[PBEsol+DMFT] Co4Zn [I4/m], (101) surface, 8.9 Å film: largest local d moment surviving at long times in the paramagnet = 1.415 μB, largest instantaneous d-shell moment m_inst = 1.764 μB, quasiparticle mass renormalization = 2.952
[PBEsol+DMFT] CoAl2F9 [P-3m1]: largest local d moment surviving at long times in the paramagnet = 3.818 μB, largest instantaneous d-shell moment m_inst = 3.839 μB